{"formula": "hydroxylated α-Al2O3(0001) surface with 15.3 bridging OH groups per nm²", "case": "N atom (in a molecule with no bond to the surface; bonded to 2 H and C; accepting an H bond from O) of intact adsorbed (3-aminopropyl)triethoxysilane, coverage 0.73 per nm²", "xc": "r2SCAN+rVV10", "shortest bond length N-H [Å]": 1.01, "longest bond length N-H [Å]": 1.02, "bond length N-C [Å]": 1.46, "hydrogen-bond length from H to its acceptor (accepted from O) [Å]": 1.82, "height above the adsorbate-free surface's top heavy atom [Å]": 2.5}